Simulation summary

PBEsol run on theta-alumina (#12), at 10 GPa finished: electron band mass = 0.39 m_e
LDA (VWN) run on ordered ZrS1.5Se0.5, two-dimensional structure, biaxially strained in plane by +1.6% (remark: doubtful) finished: electron band mass = 4.20 m_e